Simulation summary

Q: What does binary-encounter-Bethe (BEB) theory on G0W0 levels//ωB97X-D3(BJ) give for gaseous BH2(iPr) (name: isopropylborane) (remark: not checked against measurements)?
A: The total electron-impact ionization cross section at 12 eV is 0.110 Å², the total electron-impact ionization cross section at 15 eV is 1.21 Å², the total electron-impact ionization cross section at 20 eV is 3.99 Å², the total electron-impact ionization cross section at 30 eV is 8.03 Å², the total electron-impact ionization cross section at 50 eV is 11.1 Å² and the total electron-impact ionization cross section at 70 eV is 11.7 Å².

Q: What does HSE06 ΔSCF on r2SCAN+rVV10 geometries give for a surface Hf atom (bonded to 5 O and N, and to Cl of the adsorbate; 1.2 Å below the adsorbate-free surface's top heavy atom) beside reacted Cl2 (split into Cl (on Hf) and Cl (on N)) on monoclinic HfO2(001) after amination, with bridge-bonded NH2 at 3.8 nm⁻² and bridge-bonded OH at 3.8 nm⁻² (adsorbate coverage of 0.95 per nm²) (remark: its lab check passed, but had no case like this; the surface is metastable, as it has a lower form; its calibration, in a metal, may not carry over; other products may be lower; less sure for a transition metal in a compound)?
A: The Hf 4f7/2 binding energy (referenced to the vacuum level of the adsorbate-free surface, calibrated to one measured line) is 20.95 eV.